DFT results

Calculations on polar orthorhombic (Pca21) ZrO2 ((001) film at +2% biaxial strain, uniform polarization reversal through the tetragonal structure) with PBEsol (remark: not checked against measurements) yield a spontaneous polarisation along c, taken as half the switched charge of 46.5 μC/cm2.
With harmonic transition-state theory on rev-vdW-DF2, we obtain for the reaction Mo(CH3C(CH2)(CH3)N)((CH3)3CN)(N(CH3)2)2* → Mo((CH3)3CN)(N(CH3)2)2* + CH3C(CH2)(CH3)N* on Mo(321) (remark: this method missed its lab check on barriers) a base-10 logarithm of the forward reaction rate constant in s⁻¹ at 200 °C of 3.9, a base-10 logarithm of the forward reaction rate constant in s⁻¹ at 300 °C of 5.5, a base-10 logarithm of the forward reaction rate constant in s⁻¹ at 400 °C of 6.6 and a lg(k_rev/s⁻¹) at 300 °C, site-normalised, unit coverages of -10.5.